Formula & Symmetry & System & Method & Remark & Result \\
\hline
monoclinic hafnium dioxide & - & point defect Be(Hf), q = -2, Be relaxed off-site to a vacancy–interstitial-like geometry, no electron–phonon scattering, isotropic average & PBEsol (partly with r2SCAN force constants) + T-matrix and Boltzmann transport & the same calculation in r2SCAN missed its lab check on dopants that give free carriers; the defect's scattering is probably a little low; the host's anharmonic force constants fit less well than usual & κL at 300 K with 1 × 10¹⁷ defects/cm³ 13.1 W m-1 K-1; κ_lat(300 K) at a defect concentration of 1×10¹⁸ cm⁻³ 13.1 W m-1 K-1; lattice thermal conductivity at 300 K for a defect concentration of 1 × 10¹⁹ cm⁻³ 12.6 W m-1 K-1; lattice thermal conductivity κL (300 K, 1e20 defects/cm³) 9.80 W m-1 K-1; 300 K lattice thermal conductivity at a defect density of 1E21 cm-3 4.60 W m-1 K-1 \\
zinc blende aluminium phosphide & F-43m & point defect Cl(P), q = +2, defect density 1×10²⁰ cm⁻³, without phonon-carrier scattering & PBEsol (partly with r2SCAN force constants) + T-matrix and Boltzmann transport & the same calculation in r2SCAN missed its lab check on dopants that give free carriers; the defect's scattering is probably a little low & 300 K lattice thermal conductivity with phonon MFPs boundary-limited to 20 nm 9.69 W m-1 K-1; 300 K lattice thermal conductivity with phonon MFPs boundary-limited to 100 nm 18.5 W m-1 K-1; 300 K lattice thermal conductivity with phonon MFPs boundary-limited to 1000 nm 29.7 W m-1 K-1 \\
3C-carborundum & - & point defect Mo(Si), q = +2, defect density 1×10²⁰ cm⁻³, without phonon-carrier scattering & HSE06 (partly with r2SCAN force constants) + T-matrix and Boltzmann transport & the same calculation in r2SCAN missed its lab check on dopants that give free carriers; the defect's scattering is probably a little low; may not be converged in the phonon mesh; from a small supercell, whose images affect the defect strongly & 300 K lattice thermal conductivity with phonon MFPs boundary-limited to 20 nm 29.1 W m-1 K-1; 300 K lattice thermal conductivity with phonon MFPs boundary-limited to 100 nm 60.0 W m-1 K-1; 300 K lattice thermal conductivity with phonon MFPs boundary-limited to 1000 nm 96.1 W m-1 K-1 \\
zinc blende boron monophosphide & - & point defect As(B), q = +2, defect density 1×10²⁰ cm⁻³, without phonon-carrier scattering & PBEsol (partly with r2SCAN force constants) + T-matrix and Boltzmann transport & the same calculation in r2SCAN missed its lab check on dopants that give free carriers; from a small supercell, whose images affect the defect strongly & 300 K lattice thermal conductivity with phonon MFPs boundary-limited to 20 nm 26.4 W m-1 K-1; 300 K lattice thermal conductivity with phonon MFPs boundary-limited to 100 nm 58.1 W m-1 K-1; 300 K lattice thermal conductivity with phonon MFPs boundary-limited to 1000 nm 97.3 W m-1 K-1 \\
cubic gallium(III) phosphide & - & point defect Zr(Ga), q = +1, no scattering by free electrons or holes & r2SCAN + T-matrix and Boltzmann transport & this method missed its lab check on dopants that give free carriers; the defect's scattering is probably a little low & κL at 300 K with 1 × 10¹⁷ defects/cm³ 103 W m-1 K-1; κ_lat(300 K) at a defect concentration of 1×10¹⁸ cm⁻³ 98.7 W m-1 K-1; lattice thermal conductivity at 300 K for a defect concentration of 1 × 10¹⁹ cm⁻³ 74.9 W m-1 K-1; lattice thermal conductivity κL (300 K, 1e20 defects/cm³) 38.6 W m-1 K-1; 300 K lattice thermal conductivity at a defect density of 1E21 cm-3 16.0 W m-1 K-1 \\
B1 magnesia & - & point defect N(O), q = -1, defect density 1×10²⁰ cm⁻³, without phonon-carrier scattering & r2SCAN + T-matrix and Boltzmann transport & this method missed its lab check on dopants that give free carriers & lattice thermal conductivity κL at 300 K in the mass-only approximation for defect scattering 53.7 W m-1 K-1 \\
zinc-blende GeSi & F-43m & In on Si's site, ordered model, charge -1, no free-carrier scattering, 1e20 defects/cm³ & r2SCAN + T-matrix and Boltzmann transport & this method missed its lab check on dopants that give free carriers; the real, disordered material conducts heat much less well & 300 K lattice thermal conductivity with phonon MFPs boundary-limited to 20 nm 8.00 W m-1 K-1; 300 K lattice thermal conductivity with phonon MFPs boundary-limited to 100 nm 16.3 W m-1 K-1; 300 K lattice thermal conductivity with phonon MFPs boundary-limited to 1000 nm 27.9 W m-1 K-1 \\
carbon & Fd-3m & point defect Cu(C), neutral charge state, spin moment 3 μB, defect density 1×10²⁰ cm⁻³ & HSE06 (partly with r2SCAN force constants) + T-matrix and Boltzmann transport & the same calculation in r2SCAN missed its lab check; leaves out scattering by the defect's spin or reorientation; from a small supercell, whose images affect the defect strongly & 300 K lattice thermal conductivity with phonon MFPs boundary-limited to 20 nm 64.8 W m-1 K-1; 300 K lattice thermal conductivity with phonon MFPs boundary-limited to 100 nm 179 W m-1 K-1; 300 K lattice thermal conductivity with phonon MFPs boundary-limited to 1000 nm 350 W m-1 K-1 \\